Computed values

## amorphous In-Ga-Zn oxide (In:Ga:Zn = 2:1:2), O atom (bonded to 2 In and 2 Zn at 1.93 to 2.25 Å), defect-free, quenched sample 6
LAK on r²SCAN geometries results
remark: such values missed their lab check; a learned potential made the glass
¹⁷O quadrupolar coupling constant C_Q: 1.96 MHz

## amorphous Ga-Zn oxide (Ga:Zn = 2:1), O atom (bonded to 2 Ga and 1 Zn; 3.19 Å from the defect) at an O vacancy (charge +2; the missing O was bonded to 2 Ga and 2 Zn; nearest metals Ga at 2.1 Å, Ga at 2.3 Å, Zn at 2.4 Å, Zn at 2.7 Å and Ga at 3.6 Å)
HSE06 on r²SCAN geometries results
remark: such values missed their lab check; a learned potential made the glass
¹⁷O quadrupolar coupling constant C_Q: 3.79 MHz

## amorphous Ga-Zn-O with Ga:Zn = 1:1, O atom (bonded to 1 Ga and 2 Zn; 1.47 Å from the defect) at interstitial H (charge -1; as a hydroxyl; nearest metals Ga at 2.3 Å, Zn at 2.4 Å, Zn at 2.6 Å, Zn at 2.7 Å and Zn at 2.9 Å)
DFT (r2SCAN) results
remark: such values missed their lab check; a learned potential made the glass; metals trap two of the electrons
¹⁷O quadrupolar coupling constant C_Q: -4.38 MHz
EFG tensor asymmetry: 0.73

## amorphous In-Ga-O with In:Ga = 1:5, O atom (bonded to 3 Ga; 3.70 Å from the defect) at interstitial H (charge +1; as a hydroxyl; nearest metals Ga at 2.4 Å, Ga at 2.6 Å, Ga at 2.7 Å, In at 2.8 Å and In at 2.9 Å)
DFT (r2SCAN) results
remark: such values missed their lab check; a learned potential made the glass
¹⁷O quadrupolar coupling constant C_Q: 5.36 MHz
EFG tensor asymmetry: 0.25

## non-crystalline In–Ga–Zn oxide with [In]:[Ga]:[Zn] = 2:1:3, O atom (bonded to 3 In and 1 Zn; 3.13 Å from the defect) at interstitial H (charge +1; as a hydroxyl; nearest metals Zn at 2.3 Å, Zn at 2.5 Å, Zn at 2.5 Å, Zn at 2.6 Å and Ga at 2.8 Å)
DFT (r2SCAN) results
remark: such values missed their lab check; a learned potential made the glass
¹⁷O quadrupolar coupling constant C_Q: 3.71 MHz
EFG tensor asymmetry: 0.63

## a-InGaZnO4 (cooling rate 270 K/ps), O atom (bonded to 1 In, 2 Ga and 1 Zn; 3.34 Å from the defect) at an O vacancy with one H 2.7 Å away (charge -1; as H on metal; the missing O was bonded to 1 In, 1 Ga and 1 Zn; the metals nearest to the vacant site are In at 1.3 Å, Ga at 1.6 Å, Zn at 2.7 Å, In at 3.1 Å and Ga at 3.4 Å)
DFT (r2SCAN) results
remark: such values missed their lab check; a learned potential made the glass; metals trap two of the electrons, and in HSE06 such forms are almost never as stable as charge +1
¹⁷O quadrupolar coupling constant C_Q: -1.58 MHz
EFG tensor asymmetry: 0.69

## amorphous In-Zn-O with In:Zn = 5:1, O atom (bonded to 3 In and 1 Zn; 3.91 Å from the defect) at an O vacancy (charge +2; the missing O was bonded to 4 In; nearest metals In at 2.3 Å, In at 2.7 Å, In at 2.7 Å, In at 2.9 Å and In at 3.5 Å)
DFT (r2SCAN) results
remark: such values missed their lab check; a learned potential made the glass; includes a lasting rearrangement of the glass
¹⁷O quadrupolar coupling constant C_Q: 2.41 MHz
EFG tensor asymmetry: 0.64

## amorphous Ga2O3, O atom (bonded to 3 Ga at 1.82 to 1.93 Å), quenched structure 6, no defects
r²SCAN with semicore states results
remark: such values missed their lab check; a learned potential made the glass
¹⁷O quadrupolar coupling constant C_Q: 6.15 MHz

## amorphous Ga-Zn oxide (Ga:Zn = 5:1), O atom (of a hydroxyl; neighbours Ga at 1.96 Å (which has 4 O), Ga at 2.04 Å (5 O); H at 0.966 Å; 0.97 Å from the defect) at interstitial H (charge -1; as a hydroxyl; nearest metals Ga at 2.5 Å, Zn at 2.5 Å, Ga at 2.6 Å, Ga at 2.7 Å and Ga at 2.9 Å)
LAK on r²SCAN geometries results
remark: such values missed their lab check; a learned potential made the glass; metals trap two of the electrons
¹⁷O quadrupolar coupling constant C_Q: -6.61 MHz
EFG tensor asymmetry: 0.74

## amorphous In-Zn-O with In:Zn = 2:1, O atom (bonded to 3 In and 1 Zn; 3.96 Å from the defect) at interstitial H (charge -1; as H on metal; nearest metals In at 1.9 Å, In at 1.9 Å, In at 2.5 Å, In at 3.1 Å and In at 3.4 Å)
HSE06 on r²SCAN geometries results
remark: such values missed their lab check; a learned potential made the glass; the structure isn't a minimum in HSE06; usually not the lowest form at this charge; includes a lasting rearrangement of the glass; the sign means little, as η is near 1
¹⁷O quadrupolar coupling constant C_Q: -1.67 MHz

## non-crystalline In–Ga–Zn oxide with [In]:[Ga]:[Zn] = 1:3:6, O atom (bonded to 2 Ga and 1 Zn; 3.90 Å from the defect) at interstitial H (charge -1; as a hydroxyl; nearest metals Zn at 2.4 Å, Ga at 2.4 Å, Ga at 2.6 Å, Ga at 2.8 Å and Zn at 3.1 Å)
LAK on r²SCAN geometries results
remark: such values missed their lab check; a learned potential made the glass; metals trap two of the electrons, and in HSE06 such forms are almost never as stable as charge +1
¹⁷O quadrupolar coupling constant C_Q: 4.89 MHz

## amorphous In-Ga-Zn oxide (In:Ga:Zn = 1:4:1), O atom (bonded to 3 Ga; 2.91 Å from the defect) at an O vacancy holding one H (charge +1; as H on metal; the missing O was bonded to 2 Ga and 1 Zn; nearest metals Zn at 1.6 Å, Ga at 1.7 Å, Ga at 3.1 Å, Ga at 3.1 Å and Ga at 3.3 Å)
DFT (r2SCAN) results
remark: such values missed their lab check; a learned potential made the glass
¹⁷O quadrupolar coupling constant C_Q: 5.53 MHz
EFG tensor asymmetry: 0.76

## amorphous In-Ga-Zn oxide (In:Ga:Zn = 3:2:1), O atom (bonded to 3 In and 1 Ga; 2.91 Å from the defect) at an O vacancy (charge 0; the missing O was bonded to 3 In and 1 Ga; nearest metals Ga at 1.6 Å, In at 2.0 Å, In at 2.6 Å, In at 2.6 Å and In at 3.6 Å)
LAK on r²SCAN geometries results
remark: such values missed their lab check; a learned potential made the glass
¹⁷O quadrupolar coupling constant C_Q: 1.42 MHz

## amorphous In-Ga-Zn oxide (In:Ga:Zn = 2:3:1), O atom (bonded to 1 In and 2 Ga; 3.58 Å from the defect) at an O vacancy (charge +2; the missing O was bonded to 3 In; nearest metals In at 2.2 Å, In at 2.4 Å, In at 2.7 Å, Ga at 2.8 Å and Zn at 3.3 Å)
DFT (r2SCAN) results
remark: such values missed their lab check; a learned potential made the glass
¹⁷O quadrupolar coupling constant C_Q: 4.12 MHz
EFG tensor asymmetry: 0.82

## amorphous Ga-Zn-O with Ga:Zn = 1:2, O atom (bonded to 3 Zn at 1.90 to 1.93 Å), quenched structure 7, no defects
LAK on r²SCAN geometries results
remark: such values missed their lab check; a learned potential made the glass
¹⁷O quadrupolar coupling constant C_Q: 4.03 MHz

## amorphous In-Ga-O with In:Ga = 2:1, O atom (bonded to 4 In; 3.44 Å from the defect) at an O vacancy holding one H (charge +1; as H on metal; the missing O was bonded to 1 In and 2 Ga; nearest metals Ga at 1.9 Å, Ga at 2.5 Å, In at 2.6 Å, In at 2.9 Å and Ga at 3.6 Å)
HSE06 on r²SCAN geometries results
remark: such values missed their lab check; a learned potential made the glass
¹⁷O quadrupolar coupling constant C_Q: 3.33 MHz

## amorphous In-Zn-O with In:Zn = 1:5, O atom (bonded to 2 In and 2 Zn; 3.33 Å from the defect) at interstitial H (charge +1; as a hydroxyl; nearest metals Zn at 2.4 Å, Zn at 2.6 Å, Zn at 2.6 Å, Zn at 2.8 Å and Zn at 2.9 Å)
HSE06 on r²SCAN geometries results
remark: such values missed their lab check; a learned potential made the glass; includes a lasting rearrangement of the glass
¹⁷O quadrupolar coupling constant C_Q: -2.03 MHz

## non-crystalline In–Ga–Zn oxide with [In]:[Ga]:[Zn] = 1:2:1, O atom (bonded to 1 In and 2 Ga; to 2 In and 2 Ga without the defect; 3.30 Å from the defect) at an O vacancy (charge 0; the missing O was bonded to 1 In and 2 Ga; nearest metals Ga at 1.4 Å, Ga at 1.5 Å, In at 3.3 Å, In at 3.4 Å and Ga at 3.5 Å)
DFT (r2SCAN) results
remark: such values missed their lab check; a learned potential made the glass; includes a lasting rearrangement of the glass
¹⁷O quadrupolar coupling constant C_Q: 5.04 MHz
EFG tensor asymmetry: 0.79

## amorphous In-Ga-O with In:Ga = 1:2, O atom (bonded to 3 In and 1 Ga; to 2 In and 1 Ga without the defect; 2.75 Å from the defect) at interstitial H (charge -1; as H on metal; nearest metals Ga at 1.7 Å, In at 1.9 Å, Ga at 3.0 Å, Ga at 3.3 Å and In at 3.3 Å)
LAK on r²SCAN geometries results
remark: such values missed their lab check; a learned potential made the glass; usually not the lowest form at this charge; the sign means little, as η is near 1
¹⁷O quadrupolar coupling constant C_Q: 4.84 MHz

## amorphous In-Ga oxide (In:Ga = 3:1), O atom (bonded to 4 In; 3.83 Å from the defect) at an O vacancy holding two H (charge +2; as one H on metal and a hydroxyl; the missing O was bonded to 2 In and 2 Ga; nearest metals Ga at 1.8 Å, In at 2.4 Å, Ga at 2.4 Å, In at 2.4 Å and Ga at 3.4 Å)
HSE06 on r²SCAN geometries results
remark: such values missed their lab check; a learned potential made the glass
¹⁷O quadrupolar coupling constant C_Q: -2.58 MHz